Se$_2$V (Cmce), isolated sheet, layer count 4 by LDA -> D(E) averaged from about 0.2 eV below to about 0.2 eV above E$_F$ 0.548 states/eV per atom, degree of spin polarisation around E$_F$ -28.23 %, largest local spin magnetic moment μ$_{spin}$ 0.849 μB
CoAl2Si2 (C2/m) by PBEsol -> V/N 13.9 Å³ per atom
delafossite CuAlO2 (R-3m), Ru substituting for Al, 1 in 7 by r2SCAN+D3(BJ) -> total magnetic moment per cell 1 μB, largest local spin magnetic moment μ$_{spin}$ 0.690 μB
Al$_7$NiRu$_6$ (R$\bar{3}$), In replacing Al (next to 2 Ni and 6 Ru), 1 out of 14 by HSE06 (remark: doubtful: it includes the strain energy of another functional's geometry) -> substitution energy E$_{sub}$ 2.06 eV
GaPdRuZn (F$\bar{4}$3m), neutral antisite Ru on the Zn sublattice, 32-atom simulation cell by r2SCAN -> D(E) averaged from about 0.4 eV below to about 0.4 eV above E$_F$ 0.457 states/eV per atom
Co4CuSe8 (F-43m) by r2SCAN -> formation energy -0.33 eV per atom
wolframite-type NbO$_4$Sc, Ir replacing Nb, 1 out of 4 by LDA -> total magnetic moment per cell 2 μB, largest local spin magnetic moment μ$_{spin}$ 1.035 μB
GeO$_4$V (I4$_1$md) by PET-OMat-S (machine-learned potential) -> shear modulus (VRH average) 118.4 GPa, Hill Young's modulus E$_H$ 301.0 GPa, highest Gamma-point phonon wavenumber of the calculated cell 755.2 cm-1, VRH Poisson's ratio 0.271, longitudinal acoustic velocity (polycrystalline average) 8.528 km s⁻¹, isotropic aggregate V$_S$ 4.778 km s⁻¹
MnSb$_2$Zr$_5$ (I4/mcm) by SevenNet-0 (machine-learned potential) -> formation energy -0.53 eV per atom
Co6Ni5 (P-1) by MACE-MPA-0 (machine-learned potential) -> bulk modulus B 218 GPa
Al, (001)-oriented film, ~12 Å thick by r2SCAN -> work function 4.32 eV
Ag2CuAl2 (R3m) by r2SCAN -> lattice constant a 2.858 Å, c 32.91 Å
Ti5Sb (Cmmm) by PET-MAD-S 1.6 (machine-learned potential) (remark: without LO-TO splitting) -> ω$_{max}$(Γ) 251 cm-1
Hf5TaRu6 (Immm), neutral Hf vacancy (site 3 of 3), 24-atom cell by HSE12s -> D(E) averaged from about 0.4 eV below to about 0.4 eV above E$_F$ 0.182 states/eV per atom
RbZnP (P63/mmc), (11-20) surface, 6.1 Å film by r2SCAN+D4 -> EA 2.36 eV
AtCl$_5$La$_2$ (Pm), neutral At-site vacancy, 32-atom simulation cell by r2SCAN+D3(BJ)-ATM -> total magnetic moment per cell 1 μB, largest local spin magnetic moment μ$_{spin}$ 0.188 μB
S$_2$SeSn$_6$Te$_3$ (C2/m), P replacing Te (site 2 of 2), 1 out of 9 by r2SCAN+rVV10 -> theoretical HOMO-LUMO energy gap ΔE$_{HL}$ 0.000 eV
AsS$_4$Sc$_4$ (I4/m) by HSEsol -> D(E) averaged from about 0.4 eV below to about 0.4 eV above E$_F$ 0.232 states/eV per atom
Au$_6$Mg (P4/mmm), neutral Au-site vacancy (8-fold site), 28-atom cell, Mg-rich growth conditions by MS1 (remark: doubtful: it includes the strain energy of another functional's geometry) -> defect formation energy 0.75 eV
Mo$_3$Se$_7$TeV (Cm), As replacing Se (site 3 of 5), 1 out of 28 by r2SCAN+SOC -> D(E) averaged from about 0.4 eV below to about 0.4 eV above E$_F$ 0.415 states/eV per atom
Sc$_2$Te$_3$ (Fddd) by HSEsol -> theoretical band gap E$_g$ 0.61 eV
CdMg$_3$O$_6$Zn$_2$ (C222), neutral Zn-site vacancy, 48-atom simulation cell by r2SCANh -> theoretical widest DOS gap near the Fermi level E$_F$ 1.983 eV, theoretical HOMO-LUMO energy gap ΔE$_{HL}$ 0.440 eV, total magnetic moment per cell 2 μB, largest local spin magnetic moment μ$_{spin}$ 0.616 μB
AsRhTe (P2$_1$/c), (010) face, thickness t = 6.2 Å by HSE06 (remark: doubtful: this k-mesh is coarse for a metal) -> valence band maximum below the vacuum level 4.92 eV
BaRh4SO7 (Cm), middle pair by PBEsol (remark: doubtful: the cells may differ in a second way, such as a distortion that only some of them made, so their differences needn't come from the stated change) -> E$_{int}$ of the pair (< 0 for attraction) 0.212 eV
NbSeTi (P4/nmm), isolated sheet, 1L by HSE12+SOC (remark: doubtful) -> work function 4.37 eV
CsMgBi (P4/nmm) by PBEsol -> formation energy -0.52 eV per atom
Al$_4$AsGa$_4$Sb$_7$ (P1), neutral Al-site vacancy (site 3 of 4), supercell size: 32 atoms, reference: pure elements by PBEsol (remark: doubtful) -> defect formation energy 2.14 eV
Mg3CdSn2O8 (Imm2) by r2SCAN -> theoretical widest DOS gap near the Fermi level E$_F$ 2.687 eV, theoretical HOMO-LUMO energy gap ΔE$_{HL}$ 2.687 eV
BiCsGaH (P3m1) by PBEsol -> shear modulus (VRH average) 12.94 GPa, Hill Young's modulus E$_H$ 32.72 GPa, elastic stiffness constant C$_{11}$ 54.91 GPa, elastic stiffness constant C$_{12}$ 19.03 GPa, elastic stiffness constant C$_{13}$ 11.83 GPa, elastic stiffness constant C$_{33}$ 27.67 GPa
AsSbSc$_2$ (P4/mmm), (110) face, thickness t = 11.2 Å by HSE06 (remark: doubtful) -> EA 4.22 eV
GaGe$_7$Ti$_4$ (C2), neutral Ga-site vacancy, supercell size: 48 atoms, reference: pure elements by HSE06 (remark: doubtful: it includes the strain energy of another functional's geometry) -> defect formation energy 1.45 eV
BIn$_2$P$_3$ (I$\bar{4}$m2) by sX-LDA -> theoretical minimum direct energy gap 0.602 eV